* Cs2PoAt6 (space group Fm-3m), Al substituting for Po, 1 in 4: DSH largest atomic spin magnetic moment 0.136 Bohr magnetons
* MnSn2 (space group I4/mcm), Ca substituting for Mn, 12.5% Ca: PBEsol+DMFT maximum PM-phase persistent d-shell moment 3.048 Bohr magnetons, largest instantaneous d-electron local moment 3.311 Bohr magnetons
* orthorhombic Mg₂NiS₃O (space group Amm2): TPSS (remark: doubtful: it includes the strain energy of another functional's geometry) energy of mixing ΔE_mix (reference states: Mg₂NiO₄ and Mg₂NiS₄, both in space group Cmmm) 89.09 meV/atom
* monoclinic ordered In₀.₇₅Al₀.₂₅Sb₀.₇₅As₀.₂₅ (space group Pm): HSE computed band gap 0.2 eV